DFT results

formula	symmetry	system	theory	remark	harmonic mean of the directional hole effective masses [m_e]
CsRb3Br4F4	Amm2	-	mBEEF	-	2.812
CdSTe2Zn2	I-4m2	-	rMS-RPBEl	-	0.223
HfIn2Se3	P2_1/m	two-dimensional (2D) nanosheet, 2-layer	LDA	doubtful: the gap is so narrow that the bands may be inverted	0.537
3R-CCl2Lu2	-	two-dimensional (2D) nanosheet, 1L	TM	-	0.737